Simulation summary

silicon vacancy on the silicon-terminated (101) face of WSi2 (C11b), most stable termination, unreconstructed by r²SCAN (remark: not checked against measurements; this ideal face wouldn't be stable in equilibrium) → Vineyard hopping prefactor ν across [010] 29 THz, unstable-mode frequency at the saddle point, across [010] (magnitude) 1.3 THz
pseudomorphic Si0.5Ge0.5 on Si(001), Ge atom (bonded to 4 Si at 2.40 to 2.60 Å; 2.2 Å from the defect's centre; 0.9 Å into the Si0.5Ge0.5 from the interface) at a Si vacancy (charge -2; 2.1 Å into the Si0.5Ge0.5 from the interface) in a stack by HSE06 (remark: one small model of the interface) → IAO atomic charge of germanium in the electronic ground state -0.17 e
[Ag(C3H3N2)2]- in aqueous media, linear, singlet, ligand bound by 2 ring N; ligand, in any protonation state: pyrazole by ωB97M-V/SMD//B3LYP-D4 with no outer waters → Wiberg bond order of the Ag–N(ring) bond 0.32
monoclinic ZrO2 (P21/c), Rh on Zr's site, charge 0, spin 1/2, about C1 symmetry, nucleus: O with 1 Rh at 1.90 Å and 2 Zr at 2.10 to 2.19 Å, 1.9 Å from the atom with the most spin by r2SCAN on HSE06 geometries → ¹⁷O quadrupole coupling constant -5.07 MHz, atomic spin population (Voronoi partitioning) 0.141 electrons